Calculated properties

Calculations on F10Rb12SiTe3 (Im-3m, No. 229) with DD-RSH-CAM yield a computed band gap by DD-RSH-CAM of 4.65 eV.
With DD-RSH-CAM, we obtain for Ba2O6SrTe (C2/m, No. 12) a computed band gap by DD-RSH-CAM of 7.12 eV.
With DD-RSH-CAM, we obtain for Fr2O (R-3m, No. 166) a computed band gap by DD-RSH-CAM of 2.66 eV.
With DD-RSH-CAM, we obtain for RbSbZn (P63/mmc, No. 194) a computed band gap by DD-RSH-CAM of 1.47 eV.